Computed values

compound, space group, functional, remark, result
VRh6Sb, P4/mmm, r²SCAN, "metallic, and in good metals electrons carry most of the heat", ratio of bulk to shear moduli (K/G) 1.96; longitudinal sound velocity 6.00 km s⁻¹; speed of sound (transverse waves) 3.31 km s⁻¹; mean sound speed 3.69 km s⁻¹; Debye temperature θ_D 453 K; theoretical minimum κ_L 1.2 W/(m K)
Co3Cr8NiS16, "R3m, no. 160", r2SCAN shifted to the HSE06 gap, -, "calculated absorption onset relative to the band gap 0.25 eV; energy at which direct absorption first reaches 10 per micrometre 2.35 eV; α_direct at λ = 589 nm 3.9 per μm; ideal solar cell efficiency η (thickness L = 0.5 μm, direct absorption) 20.5 %"
GePd2SiSr, "I4mm, no. 107", r²SCAN, -, Si 3p orbital occupancy per atom 3.0; E_F-referenced center of mass of the occupied Si 3p partial DOS -3.22 eV
Cs7Fe2O8, "P21/c, no. 14", r2SCAN+U, -, d_NN(Fe–O) 1.72 Å; d_NN(Cs–O) 2.85 Å